DFT results

r2SCAN meta-GGA gives TiWNi6 [P-6m2] a N(E_F) of 0.40 per eV per atom.

r2SCAN meta-GGA predicts that AgPH₂Se₄ [No. 1] has an electron effective mass at 20° from the c axis of 0.90 m₀, a m_e* (12° from [11̄0]) of 1.1 m₀ and a m_e* (22° from [110]) of 3.2 m₀.

r2SCAN meta-GGA predicts that TiMoIr₆ [No. 187] has an E_form of -0.59 eV/atom.

r2SCAN meta-GGA predicts that CaHfRh₄Si₄ [No. 123] has a Hf NQCC (absolute value) of 531 MHz, a highest nuclear quadrupole resonance frequency of hafnium of 114 MHz, an electric field gradient V_zz at Rh of 0.56 ×10²¹ V/m² and a rhodium electric field gradient (EFG) asymmetry parameter of 0.25.

r2SCAN meta-GGA gives TlScSb2O8 [Cmmm] a shortest Sb–O distance of 1.95 Å, a shortest Sc–O distance of 2.06 Å and a shortest Tl–O distance of 2.20 Å.

r2SCAN meta-GGA predicts that C14 HoMg₂ has a volume-specific absorption cross-section σ_abs/V of a small sphere in H₂O (400–700 nm) of 23 μm²/μm³ and a volume-specific absorption cross-section σ_abs/V of a small sphere in H₂O (700–1350 nm) of 5.7 μm²/μm³.

r2SCAN+rVV10 gives BaSrMnS3 [Pnma] a pressure coefficient of the band gap dE_g/dP of -50.3 meV/GPa, a calculated dE_g/d ln V of 2.58 eV, a calculated derivative of the smallest direct gap with respect to ln V of 2.58 eV, a logarithmic derivative of the magnetic moment with respect to volume of 0.12 and a hydrostatic bulk modulus of 51.3 GPa.

r2SCAN meta-GGA gives U3Pd20Si6 [Fm-3m] a mean U Bader volume of 19.5 Å^3, a mean Pd Bader volume of 17.2 Å^3 and a mean Si Bader volume of 10.0 Å^3.

r2SCAN meta-GGA predicts that Pt₂In₂Ga [No. 71] has a G-modulus of 42.9 GPa, a modulus of elasticity of 116 GPa, a Poisson ratio of 0.35, a density of 12.3 g/cm3, a hydrostatic bulk modulus of 127 GPa and an A^U of 1.8.

r2SCAN meta-GGA predicts that Ti₂P [No. 189] has a n(Ti 3d) per atom summed over filled states of 3.1, a mean energy of the filled titanium 3d states measured from the Fermi level of -2.14 eV, a n(P 3p) per atom summed over filled states of 3.9 and a mean energy of the filled phosphorus 3p states measured from the Fermi level of -4.69 eV.

r2SCAN+rVV10 shifted to the HSE06 gap predicts that Sr₈P₅Cl [No. 82] has an ordinary index n_o at 589 nm (E ⊥ c) of 3.01 and a refractive index along the c axis at 589 nm of 3.14.

r2SCAN meta-GGA gives Li₄TlBiO₆ [No. 5] an electric field gradient V_zz at Tl of 9.27 ×10²¹ V/m², a thallium electric field gradient (EFG) asymmetry parameter of 0.22, an electric field gradient V_zz at Bi of -5.39 ×10²¹ V/m², a bismuth electric field gradient (EFG) asymmetry parameter of 0.27, a Bi NQCC (absolute value) of 55.0 MHz and a highest nuclear quadrupole resonance frequency of bismuth of 9.11 MHz.

r2SCAN meta-GGA predicts that Rh₃PdAl₄ [No. 123] has a n(Rh 4d) per atom summed over filled states of 8.5, a mean energy of the filled rhodium 4d states measured from the Fermi level of -3.42 eV, a n(Pd 4d) per atom summed over filled states of 9.4, a mean energy of the filled palladium 4d states measured from the Fermi level of -4.16 eV, a n(Al 3p) per atom summed over filled states of 2.1 and a mean energy of the filled aluminum 3p states measured from the Fermi level of -4.65 eV.

r2SCAN+rVV10 gives TlHg₂PuBr₈ [No. 2] an in-plane conduction-band effective mass of 31 m₀, a conduction-band density-of-states effective mass of 13 m₀, an electron effective density of states (Nc) at room temperature of 1.2e+21 cm⁻³, an E(next same-spin CB) − E(lowest CB) of 0.00 eV, an opposite-spin CB edge relative to the overall CB minimum of 0.06 eV and a density of states effective mass of holes of 18 m₀.

r2SCAN meta-GGA predicts that Y₃GaN [No. 63] has a mean Y Bader volume of 18.2 Å^3, a mean Ga Bader volume of 36.0 Å^3 and a mean N Bader volume of 16.7 Å^3.

r2SCAN meta-GGA gives Na10Be4Si4O17 [P-43m] an average electron effective mass of 0.49 m₀.

HSE06 hybrid DFT predicts that Ba₂FeSbO₆ [No. 225] has a calculated minimum direct band gap of 3.40 eV and a calculated energy gap including spin-orbit interaction of 3.34 eV.

r2SCAN meta-GGA predicts that ScHfNb₂C₄ [No. 160] has an elastic stiffness constant C11 of 513 GPa, an elastic stiffness constant C12 of 124 GPa, an elastic stiffness constant C13 of 128 GPa, an elastic stiffness constant C33 of 480 GPa, an elastic stiffness constant C44 of 190 GPa and an elastic stiffness constant C14 of -14.0 GPa.

r2SCAN meta-GGA predicts that the 193Ir Mössbauer parameters of LaNiIrGa₂ [No. 119] has an Ir IS vs. Ir metal of 0.24 mm/s.

r2SCAN meta-GGA predicts that TaRu₂Zn [No. 123] has a Ta 5d PDOS at E_F (states/eV/Ta atom) of 0.25, a Ru 4d PDOS at E_F (states/eV/Ru atom) of 0.88 and a Zn 3d PDOS at E_F (states/eV/Zn atom) of 0.041.

r2SCAN meta-GGA gives Mg₂PdAu [No. 225] an E_form of -0.67 eV/atom.

r2SCAN meta-GGA gives YO [No. 59] a mean Y Bader volume of 20.7 Å^3 and a mean O Bader volume of 16.1 Å^3.

r2SCAN+U predicts that double perovskite Ca₂CoReO₆ has an elastic stiffness constant C44 of 81.8 GPa, an elastic stiffness constant C55 of 70.3 GPa, an elastic stiffness constant C66 of 49.4 GPa, an elastic stiffness constant C15 of 6.4 GPa, an elastic stiffness constant C25 of -3.9 GPa and an elastic stiffness constant C35 of 5.8 GPa.

r2SCAN meta-GGA gives Zr2CSb [P63/mmc] a reflectivity for light of wavelength 450 nm of 46 %, a reflectivity for light of wavelength 550 nm of 49 %, a reflectivity for light of wavelength 633 nm of 57 % and a reflectivity for light of wavelength 650 nm of 58 %.

r2SCAN+U predicts that Sc₆PuO₁₂ [No. 148] has a mean Sc Bader volume of 8.6 Å^3, a mean Pu Bader volume of 13.7 Å^3 and a mean O Bader volume of 13.3 Å^3.

r2SCAN meta-GGA gives TiNi₁₄Sn [No. 123] a (ρλ)_max (worst transport axis) of 15.3 ×10⁻¹⁶ Ω m² and a current spin polarisation P of 31 %.

r2SCAN meta-GGA gives Ca₈Ir₂Ga [No. 12] an imaginary dielectric function ε_2 (interband only) at 0.5 eV of 59, an imaginary dielectric function ε_2 (interband only) at 0.75 eV of 28, an imaginary dielectric function ε_2 (interband only) at 1 eV of 19, an imaginary dielectric function ε_2 (interband only) at 1.25 eV of 21, an imaginary dielectric function ε_2 (interband only) at 1.5 eV of 21 and an imaginary dielectric function ε_2 (interband only) at 2 eV of 13.

r2SCAN meta-GGA gives Sc₃Ir₄Si₄ [No. 71] a cell volume per atom of 15.7 Å³ per atom.

r2SCAN meta-GGA gives ScRh₄Sn₃ [No. 139] a N(E_F) of 0.52 per eV per atom.

r2SCAN shifted to the HSE06 gap predicts that In2Si2O7 [C2/m] has a direct absorption onset at α = 1 μm⁻¹ of 4.93 eV, a calculated E_onset − E_g of 0.21 eV, a direct absorption onset at α = 10 μm⁻¹ of 6.36 eV, a coefficient of direct absorption for 589 nm light of 0.00 per μm and an ideal PCE at 0.5 μm absorber thickness (direct transitions only) of 0.0 %.

r2SCAN meta-GGA gives NiRhZnIn [No. 47] a (ρλ)_max (worst transport axis) of 22.4 ×10⁻¹⁶ Ω m².

r2SCAN+U+rVV10 gives RbPbMnCl₅ [No. 15] an occupied Mn 3d band center relative to the valence band maximum of -2.77 eV, a n(Cl 3p) per atom summed over filled states of 5.6 and an occupied Cl 3p band center relative to the valence band maximum of -2.05 eV.